Calculated properties

| compound | symmetry | case | method | remark | result |
|---|---|---|---|---|---|
| Cd–Se bond cleavage in Cd(OH)(H2O)2-SeH (a cluster model of CdSe) by HCl in aqueous solution | - | 3 further explicit waters, etchant at 1 mol/L, its parts already together, a path on which the metal first binds the new group | ωB97M-V/SMD//B3LYP-D4 | this method missed its lab check; the metal has fewer neighbors than in many solids, so may react far more easily than its film; the metal may hold too few waters; ωB97M-V's barriers on metals are below measured ones | Δ‡G at 25 °C (greatest increase from the reactants or any preceding local minimum) 47.8 kJ/mol; decadic logarithm of the Eyring–Polanyi rate per bond in s⁻¹ at 25 °C with the pre-formed etchant complex at 1 mol dm⁻³ 4.4 |
| fivefold-coordinated site on ScF3(100) | - | ligand transfer F* + Al(CH3)3 → CH3* + AlF(CH3)2, which hands CH3 to a top Sc atom (originally bonded to 5 F), 1.62 nm² cell | r²SCAN+rVV10 | - | C-Sc distance of the newly formed bond in the product 2.53 Å |
| P21/c monoclinic phase of Hf0.25Zr0.75O2 with Ti dopants occupying 3.12% of cation sites | - | stress-free, one quasi-random Zr24Hf7TiO64 cell | DFT (r2SCAN) | not checked against measurements | shortest pseudocubic lattice parameter 5.135 Å; intermediate-length cell edge in the pseudocubic setting 5.205 Å; maximum pseudocubic lattice parameter 5.318 Å |
| cubic O3Y2 | - | Sn_Y, charge -2, spin 1/2, on the Y site with 6 O at a mean 2.28 Å, about C3 symmetry, nucleus: Y with 6 O at 2.21 to 2.36 Å, 3.56 Å from the atom with the most spin, mean of 3 alike | PBEsol on HSE06 geometries | this charge is never the stable one; the isotropic part lacks core polarization | A_iso(⁸⁹Y) -6.49 MHz; A_dip(⁸⁹Y) (A∥ = A_iso + 2A_dip) -1.59 MHz |
| hydroxylated m-ZrO2(001) with 7.5 bridging OH/nm² | - | band of the bend of OH bonded to two Zr (the highest in wavenumber of 3 such; 2 modes per cell) at the reacting site before the step O-H* + HfCl4 → O-HfCl3* + HCl, 1.1 nm² cell | rev-vdW-DF2 | not checked against measurements | integrated IR absorption intensity per cell, polarised along the surface normal 3.9 km/mol |
| a single Al adatom on Ag(111) under 1.5% of biaxial compression | - | - | r²SCAN+rVV10 | this method missed its lab check on metal adatoms | E_b of the adatom relative to the free atom (negative = bound) -2.603 eV |
| unmodified GaN (10-10) surface | - | ordered monolayer of the thiol C7H8S (R-SH → RS* + H*, R = benzyl, H* on a surface anion) | BEEF-vdW on rev-vdW-DF2 geometries | not checked against measurements; a small difference, which magnifies errors | ΔE_rxn per additional molecule for a coverage change from 2.43 to 3.04 nm⁻² (exothermic if negative) -2.6 eV; ΔE_rxn per additional molecule for a coverage change from 3.04 to 4.06 nm⁻² (exothermic if negative) -2.7 eV |
| amorphous In-Ga oxide (In:Ga = 2:1) | - | O atom (bonded to 3 In; 2.76 Å from the defect) at interstitial H (charge -1; as H on metal; nearest metals In at 1.7 Å, In at 2.7 Å, In at 2.9 Å, In at 3.3 Å and In at 3.4 Å) | DFT (r2SCAN) | such values missed their lab check; a learned potential made the glass; usually not the lowest form at this charge; includes a lasting rearrangement of the glass | C_Q(¹⁷O) 4.47 MHz; η (EFG) 0.30 |
| slab model of the orthorhombic Pca21 HfO2 (010) surface (free-standing, 2 cation layers) | - | polar axis c, with 2 H2O taken up on each face per 26 Å² cell | PBEsol on r²SCAN+rVV10 geometries | the same calculation in r2SCAN+rVV10 missed its lab check | specific surface energy (mean of both faces, relative to the crystal and free H2O at 0 K) -0.18 J/m^2 |
| SiO2 on the polar planes of SiC (4H polytype, model 4) | - | added F atom (bonded to 1 Si at 1.61 Å; 0.4 Å into the amorphous SiO2 from the interface at the Si face (0001) of 4H-SiC) at a regular C-C bond with added 2 F (charge 0; 0.4 Å into the 4H-SiC from the interface at the Si face (0001) of 4H-SiC) in a stack | HSE06 ΔSCF | atoms' shifts narrowly missed their lab check; one small model of the interface; a bond of the stack has broken; the named bond stays whole, and another breaks | F 1s BE (vs. 4H-SiC VBM, calibrated to one measured line) 684.06 eV |
| the reaction CH3NC(CH3)NCH2* → CH3NC(CH2)NCH2* + H* on Al/Cu-terminated η2-CuAl(001) (axes b < c < a) | - | - | RPBE//rev-vdW-DF2 | not checked against measurements | reaction energy at infinite separation of the adsorbed species 1.08 eV |
| hexagonal Hf | P6_3/mmc | in tension along [2-1-10], other stresses relaxed | DFT (r2SCAN) | - | volume change at 8.1% tensile strain 2.2 %; volume change at 8.8% tensile strain 2.1 %; volume change at 10% tensile strain 1.9 % |
| *RuCl4 → *RuCl3 + *Cl on C2H5*-precovered Ru(0001), 4.9 C2H5* nm⁻² | - | 1.02 nm² cell | RPBE//rev-vdW-DF2 | the layer has a lower arrangement that the search missed; the barrier may be too high, as the path starts above the reactants' lowest state; the layer rearranges into a higher form than its reference, and a lower one may exist; the search may have missed a lower arrangement of the layer | transition-state destabilisation relative to the clean surface, both energies referenced to the gas (positive = less stable) 3.35 eV |
| clean β-Ga2O3 (010) surface | - | ordered monolayer of the phosphonic acid C10H6F17O3P (R-PO(OH)2 → RPO3H* + H*, R = 1H,1H,2H,2H-perfluorodecyl, H* on a surface anion) | r²SCAN+rVV10 on rev-vdW-DF2 geometries | this kind of calculation missed its lab check; at one density or more, protons moved, so the layer isn't quite the equation's product; at one density or more, includes a rearrangement of the surface | grafting density σ with the lower energy per molecule (tested at 1.46 and 2.91) 1.46 molecules/nm² |
| amorphous Ga-Zn oxide (Ga:Zn = 1:1) | - | O atom (bonded to 1 Ga and 2 Zn; 3.32 Å from the defect) at interstitial H (charge -1; as a hydroxyl; nearest metals Zn at 2.2 Å, Zn at 2.3 Å, Zn at 2.4 Å, Zn at 2.5 Å and Zn at 2.8 Å) | DFT (r2SCAN) | such values missed their lab check; a learned potential made the glass; metals trap two of the electrons; includes a lasting rearrangement of the glass | C_Q(¹⁷O) 5.04 MHz; η (EFG) 0.88 |
| SiH4* + Cl* → SiH3* + HCl* at the Si-terminated (111) facet of NiSi2 with 9.5 Cl per nm² already preadsorbed | - | 1.15 nm² cell | optB88-vdW//rev-vdW-DF2 | not checked against measurements; the surface itself rearranges; the layer rearranges into a higher form than its reference, and a lower one may exist | reaction energy at infinite separation of the adsorbed species 0.71 eV |